We ran PBEsol on the neutral O vacancy (V(O)) (3-fold site) in CuKNb₂O₆ [R32] (cell size N_atoms = 40) (remark: doubtful) and found that its cell spin magnetic moment is 0.496 Bohr magnetons and its maximum site-projected spin moment is 0.072 Bohr magnetons.
When Al incorporated on the Si sublattice (Al(Si)) (site 4 of 4) in ordered W₀.₇₅Mo₀.₂₅Si₂ [P2/m] (substitution level 1/16) is calculated with PBEsol (remark: doubtful: it includes the strain energy of another functional's geometry), the substitution energy E_sub is 0.3 eV.